bare W(110) as against amorphous SiO2 with 4.1 × 10¹⁴ OH/cm², initial uptake of tris(dimethylamino)silane after the inhibitor aniline (100 Pa; a layer with a one-molecule gap in each cell wherever it stays), p_precursor = 10 Pa by transition-state theory on r2SCAN+rVV10 (no better than guessing on published processes) (remark: this method missed its lab check on sticking probabilities; first steps on ideal surfaces, not a film's selectivity; one patch of a glass that a learned potential made; the slab has a lower form; this approach missed its lab check on selectivity; uptake on W(110) is rough) -> log10 of the uptake rate on W(110) over that on SiO2 (150 °C) 1.7, log10 of the uptake rate on W(110) over that on SiO2 (250 °C) 2.8, log10 of the uptake rate on W(110) over that on SiO2 (350 °C) 3.5